| formula | space group | case | theory | remark | result |
|---|---|---|---|---|---|
| BaAuP (barium gold phosphide) | P-3m1 | point defect Va_P×, simulation box of 54 atoms | TM | - | density of states within about 0.4 eV of the Fermi energy 0.267 states/eV per atom |
| intermetallic CoAuCuSn3 | P-3m1 | point defect Pd_Cu, 1 in every 6 substituted | PBEsol | - | density of states within about 0.4 eV of the Fermi energy 0.519 states/eV per atom |
| Pd2InO4 (palladium indium oxide) | I4_1/a | point defect H_i×, simulation box of 28 atoms | r2SCAN | - | density of states within about 0.4 eV of the Fermi energy 0.186 states/eV per atom |
| intermetallic V2RhPt | Cmmm | neutral vanadium-on-Pt antisite defect, simulation box of 32 atoms | HSEsol | - | density of states within about 0.4 eV of the Fermi energy 0.670 states/eV per atom |
| Sc6Sn2O (scandium tin oxide) | Fm-3m | - | LDA | - | density of states within about 0.4 eV of the Fermi energy 1.150 states/eV per atom |
| intermetallic YPdGa2Al4 | P4/mmm | point defect Y_i×, simulation box of 32 atoms | r2SCAN | - | density of states within about 0.4 eV of the Fermi energy 0.300 states/eV per atom |
| intermetallic MoCo3Al2 | P4/mmm | point defect In_Al, 25% In-doped | mBEEF | - | density of states within about 0.4 eV of the Fermi energy 0.573 states/eV per atom |
| intermetallic Co2CuAl3 | P4/mmm | point defect Cd_Cu, 1 in every 4 substituted | BLYP | - | density of states within about 0.4 eV of the Fermi energy 0.448 states/eV per atom |
| Hf3TiC2S2 | P3m1 | N substituting for C (next to 3 Hf and 3 Ti), 1 in 8 | HSE06 | - | density of states within about 0.4 eV of the Fermi energy 0.212 states/eV per atom |
| Ta3NbW2Ru2 | Pmm2 | - | r2SCAN | - | density of states within about 0.4 eV of the Fermi energy 0.488 states/eV per atom |
| intermetallic InLaGa | P-62m | - | SCAN | - | density of states within about 0.4 eV of the Fermi energy 0.530 states/eV per atom |
| Cu3SbS4 | Pmn2_1 | point defect Na_Sb, 1 in every 4 substituted | r2SCAN | - | density of states within about 0.4 eV of the Fermi energy 0.488 states/eV per atom |
| La2RuIrP2O2 | P-4m2 | neutral P vacancy, 32-atom cell | HSE06 | - | density of states within about 0.4 eV of the Fermi energy 0.118 states/eV per atom |
| intermetallic WNi7 | P-6m2 | point defect Mn_Ni (site 3 of 3), 1 in every 21 substituted | vdW-DF-cx | - | density of states within about 0.4 eV of the Fermi energy 1.259 states/eV per atom; spin polarization around the Fermi energy -6.97 %; total spin moment per cell 3.387 Bohr magnetons; max. atomic spin moment ms 2.502 Bohr magnetons |
| Ru2Ni | Cmcm | Co substituting for Ni, 1 in 12 | PBEsol | - | density of states within about 0.4 eV of the Fermi energy 1.081 states/eV per atom |
| intermetallic Pd6CuGa | P4/mmm | - | HISS | - | density of states within about 0.4 eV of the Fermi energy 0.598 states/eV per atom |
| MgScNi4 | F-43m | - | HSE06 | - | density of states within about 0.4 eV of the Fermi energy 0.465 states/eV per atom |
| A15 Mo3Pt | Pm-3n | point defect Sn_Pt, 1 in every 8 substituted | GAM | - | density of states within about 0.4 eV of the Fermi energy 0.959 states/eV per atom |
| ScFe4Ga | F-43m | - | OFR2 | - | density of states within about 0.4 eV of the Fermi energy 0.860 states/eV per atom; spin polarization around the Fermi energy -26.24 %; max. atomic spin moment ms 2.010 Bohr magnetons |
| HfGe2 (hafnium digermanide) | P3_212 | point defect Zr_Hf, 1 in every 9 substituted | BEEF-vdW | - | density of states within about 0.4 eV of the Fermi energy 0.378 states/eV per atom |
| Sc10In3Sb3 (scandium indium antimonide) | P-62m | point defect Mn_Sc (next to 3 In, 3 Sb and 2 Sc), 1 in every 20 substituted | HSE06 | - | density of states within about 0.4 eV of the Fermi energy 0.463 states/eV per atom; spin polarization around the Fermi energy -4.24 %; total spin moment per cell 1.589 Bohr magnetons; max. atomic spin moment ms 4.454 Bohr magnetons |
| intermetallic FeNiAl2 | P4/mmm | point defect Cu_Ni, 1 in every 8 substituted | HISS | - | density of states within about 0.4 eV of the Fermi energy 0.203 states/eV per atom |
| Ca2Cu4AlGe3 (calcium copper aluminum germanide) | C222 | point defect Co_Cu (site 2 of 3), 1 in every 12 substituted | HSE12s | doubtful: the cell isn't fully relaxed | density of states within about 0.4 eV of the Fermi energy 0.343 states/eV per atom; spin polarization around the Fermi energy -0.47 %; total spin moment per cell 1.994 Bohr magnetons; max. atomic spin moment ms 2.080 Bohr magnetons |
| intermetallic W3Mo | I4/mmm | point defect Va_W× (site 3 of 3), simulation box of 32 atoms | r2SCAN | - | density of states within about 0.4 eV of the Fermi energy 0.495 states/eV per atom |